Ca2FeO4 (I4/mmm) / r2SCAN+U / ħω_p (intraband, unscreened) 2.57 eV / minimum unscreened ħω_p over polarizations 0.83 eV / energy of the lowest plasmon mode 1.56 eV / photon-energy span of the clear window above the plasmon 0.00 eV / αs (opaque sample) 71 % / T_vis of a 10 nm film 81 %
TiCoPt2 (I4/mmm) / r²SCAN / ħω_p (intraband, unscreened) 4.59 eV / minimum unscreened ħω_p over polarizations 4.06 eV / energy of the lowest plasmon mode 21.24 eV / interband absorption edge 0.37 eV / αs (opaque sample) 42 % / T_vis of a 10 nm film 11 %
Ba2Zn3Al4Sn (P-4m2) / r²SCAN / ħω_p (intraband, unscreened) 4.13 eV / minimum unscreened ħω_p over polarizations 2.82 eV / energy of the lowest plasmon mode 11.50 eV / αs (opaque sample) 41 % / T_vis of a 10 nm film 19 % / energy width ΔE of the hyperbolic window 0.00 eV
Ni5GeB (P4/mmm) / r²SCAN / ħω_p (intraband, unscreened) 3.69 eV / minimum unscreened ħω_p over polarizations 3.53 eV / energy of the lowest plasmon mode 17.79 eV / LSPR quality factor −ε′/ε″ (λ = 633 nm) 0.18 / αs (opaque sample) 37 % / T_vis of a 10 nm film 19 %
La3Ir2Pt2Ge4 (Immm) / r²SCAN / ħω_p (intraband, unscreened) 2.77 eV / minimum unscreened ħω_p over polarizations 2.25 eV / energy of the lowest plasmon mode 13.30 eV / αs (opaque sample) 52 % / T_vis of a 10 nm film 35 % / energy width ΔE of the hyperbolic window 0.00 eV
Sr5Al2Sn5 (C2/m) / r²SCAN / ħω_p (intraband, unscreened) 2.34 eV / minimum unscreened ħω_p over polarizations 1.05 eV / energy of the lowest plasmon mode 11.64 eV / αs (opaque sample) 49 % / T_vis of a 10 nm film 29 % / energy width ΔE of the hyperbolic window 0.32 eV
Ti10CSb6 (P-31m) / r²SCAN / ħω_p (intraband, unscreened) 2.11 eV / minimum unscreened ħω_p over polarizations 1.84 eV / energy of the lowest plasmon mode 17.91 eV / αs (opaque sample) 47 % / T_vis of a 10 nm film 26 % / energy width ΔE of the hyperbolic window 0.00 eV
Mg8Pt2Cu (C2/m) / r²SCAN / ħω_p (intraband, unscreened) 6.07 eV / minimum unscreened ħω_p over polarizations 5.47 eV / energy of the lowest plasmon mode 12.31 eV / LSPR quality factor −ε′/ε″ (λ = 633 nm) 1.4 / αs (opaque sample) 22 % / T_vis of a 10 nm film 29 %
LaNiCuAl5 (Imm2) / r²SCAN / ħω_p (intraband, unscreened) 4.62 eV / minimum unscreened ħω_p over polarizations 4.30 eV / energy of the lowest plasmon mode 14.55 eV / αs (opaque sample) 41 % / T_vis of a 10 nm film 15 % / energy width ΔE of the hyperbolic window 0.00 eV
ordered CaMg0.5Zn1.5Si2 (P-4m2) / r²SCAN / ħω_p (intraband, unscreened) 4.63 eV / minimum unscreened ħω_p over polarizations 1.65 eV / energy of the lowest plasmon mode 14.14 eV / αs (opaque sample) 47 % / T_vis of a 10 nm film 22 % / energy width ΔE of the hyperbolic window 0.50 eV
TiPd6Cu (P4/mmm) / r²SCAN / ħω_p (intraband, unscreened) 4.38 eV / minimum unscreened ħω_p over polarizations 4.17 eV / energy of the lowest plasmon mode 8.42 eV / LSPR quality factor −ε′/ε″ (λ = 633 nm) 0.06 / αs (opaque sample) 34 % / T_vis of a 10 nm film 11 %
CaCoNi (Imma) / r²SCAN / ħω_p (intraband, unscreened) 3.75 eV / minimum unscreened ħω_p over polarizations 3.51 eV / energy of the lowest plasmon mode 9.44 eV / LSPR quality factor −ε′/ε″ (λ = 633 nm) 0.40 / αs (opaque sample) 40 % / T_vis of a 10 nm film 27 %
Mg2ZnAl9 (P4/mmm) / r²SCAN / ħω_p (intraband, unscreened) 9.50 eV / minimum unscreened ħω_p over polarizations 9.01 eV / energy of the lowest plasmon mode 15.04 eV / LSPR quality factor −ε′/ε″ (λ = 633 nm) 1.2 / αs (opaque sample) 12 % / T_vis of a 10 nm film 8 %
Ag5Au (Amm2) / r²SCAN / ħω_p (intraband, unscreened) 8.45 eV / minimum unscreened ħω_p over polarizations 8.09 eV / LSPR quality factor −ε′/ε″ (λ = 633 nm) 5.0 / αs (opaque sample) 12 % / T_vis of a 10 nm film 55 % / energy width ΔE of the hyperbolic window 0.00 eV
Hf6CoAl2 (P-62m) / r²SCAN / ħω_p (intraband, unscreened) 3.67 eV / minimum unscreened ħω_p over polarizations 2.06 eV / energy of the lowest plasmon mode 17.12 eV / αs (opaque sample) 45 % / T_vis of a 10 nm film 24 % / energy width ΔE of the hyperbolic window 0.00 eV
Ca3Au2Bi2 (Cmmm) / r2SCAN+rVV10 / ħω_p (intraband, unscreened) 4.97 eV / minimum unscreened ħω_p over polarizations 3.54 eV / energy of the lowest plasmon mode 2.57 eV / photon-energy span of the clear window above the plasmon 0.00 eV / αs (opaque sample) 43 % / T_vis of a 10 nm film 32 %
V4AuC2S (P-6m2) / r²SCAN / ħω_p (intraband, unscreened) 3.36 eV / minimum unscreened ħω_p over polarizations 2.63 eV / energy of the lowest plasmon mode 10.53 eV / LSPR quality factor −ε′/ε″ (λ = 633 nm) 0.07 / αs (opaque sample) 39 % / T_vis of a 10 nm film 21 %
LaPtSn2 (Immm) / r²SCAN / ħω_p (intraband, unscreened) 3.39 eV / minimum unscreened ħω_p over polarizations 2.45 eV / energy of the lowest plasmon mode 13.37 eV / αs (opaque sample) 48 % / T_vis of a 10 nm film 24 % / energy width ΔE of the hyperbolic window 0.00 eV
Sr2Cu4AgGe3 (P-4m2) / r²SCAN / ħω_p (intraband, unscreened) 4.36 eV / minimum unscreened ħω_p over polarizations 2.65 eV / energy of the lowest plasmon mode 13.10 eV / LSPR quality factor −ε′/ε″ (λ = 633 nm) 0.49 / αs (opaque sample) 39 % / T_vis of a 10 nm film 37 %
YMn4Ga4Al4 (I4/mmm) / r²SCAN / ħω_p (intraband, unscreened) 3.71 eV / energy of the lowest plasmon mode 16.08 eV / αs (opaque sample) 43 % / T_vis of a 10 nm film 28 % / energy width ΔE of the hyperbolic window 0.00 eV / average interband ε₂ between 800 and 2500 nm 38
Hf2MnAu (P4/mmm) / r²SCAN / ħω_p (intraband, unscreened) 4.03 eV / minimum unscreened ħω_p over polarizations 1.75 eV / energy of the lowest plasmon mode 14.23 eV / LSPR quality factor −ε′/ε″ (λ = 633 nm) 0.31 / αs (opaque sample) 41 % / T_vis of a 10 nm film 37 %
MgTiRh2 (Fm-3m) / r²SCAN / ħω_p (intraband, unscreened) 2.33 eV / energy of the lowest plasmon mode 16.26 eV / αs (opaque sample) 42 % / T_vis of a 10 nm film 26 % / average interband ε₂ between 800 and 2500 nm 55
Rh2Zn2Ge (P4/mbm) / r²SCAN / ħω_p (intraband, unscreened) 4.74 eV / minimum unscreened ħω_p over polarizations 3.76 eV / energy of the lowest plasmon mode 14.93 eV / αs (opaque sample) 46 % / T_vis of a 10 nm film 31 % / energy width ΔE of the hyperbolic window 0.29 eV
Pt5B2 (C2/c) / r²SCAN / ħω_p (intraband, unscreened) 5.12 eV / LSPR quality factor −ε′/ε″ (λ = 633 nm) 0.15 / αs (opaque sample) 41 % / T_vis of a 10 nm film 30 % / average interband ε₂ between 800 and 2500 nm 32
YMg2As2 (P-3m1) / r²SCAN / ħω_p (intraband, unscreened) 3.84 eV / minimum unscreened ħω_p over polarizations 0.85 eV / energy of the lowest plasmon mode 15.01 eV / interband absorption edge 0.66 eV / αs (opaque sample) 61 % / T_vis of a 10 nm film 64 %
Cr2RhPt (I-4m2) / r²SCAN / ħω_p (intraband, unscreened) 3.45 eV / energy of the lowest plasmon mode 21.32 eV / LSPR quality factor −ε′/ε″ (λ = 633 nm) 0.15 / αs (opaque sample) 34 % / T_vis of a 10 nm film 14 % / average interband ε₂ between 800 and 2500 nm 61
Pt5Cu6Ag (Cmmm) / r²SCAN / ħω_p (intraband, unscreened) 5.87 eV / minimum unscreened ħω_p over polarizations 5.46 eV / LSPR quality factor −ε′/ε″ (λ = 633 nm) 0.51 / αs (opaque sample) 33 % / T_vis of a 10 nm film 26 % / energy width ΔE of the hyperbolic window 0.00 eV
NbFe2Ru (F-43m) / r²SCAN / ħω_p (intraband, unscreened) 2.97 eV / energy of the lowest plasmon mode 9.96 eV / αs (opaque sample) 38 % / T_vis of a 10 nm film 15 % / average interband ε₂ between 800 and 2500 nm 59
Sc6Rh5Pt (Cmmm) / r²SCAN / ħω_p (intraband, unscreened) 4.54 eV / minimum unscreened ħω_p over polarizations 4.17 eV / energy of the lowest plasmon mode 11.13 eV / LSPR quality factor −ε′/ε″ (λ = 633 nm) 0.64 / αs (opaque sample) 40 % / T_vis of a 10 nm film 48 %
DyNiB4 (I4/mmm) / r²SCAN / ħω_p (intraband, unscreened) 2.81 eV / energy of the lowest plasmon mode 19.74 eV / αs (opaque sample) 49 % / T_vis of a 10 nm film 30 % / energy width ΔE of the hyperbolic window 0.00 eV / average interband ε₂ between 800 and 2500 nm 29
Zr5Rh4Pd (P4/mmm) / r²SCAN / ħω_p (intraband, unscreened) 5.70 eV / minimum unscreened ħω_p over polarizations 3.82 eV / energy of the lowest plasmon mode 11.37 eV / LSPR quality factor −ε′/ε″ (λ = 633 nm) 0.60 / αs (opaque sample) 37 % / T_vis of a 10 nm film 48 %
SrIrPdSi2 (I-4m2) / r²SCAN / ħω_p (intraband, unscreened) 4.53 eV / minimum unscreened ħω_p over polarizations 4.11 eV / energy of the lowest plasmon mode 16.17 eV / LSPR quality factor −ε′/ε″ (λ = 633 nm) 0.44 / αs (opaque sample) 42 % / T_vis of a 10 nm film 41 %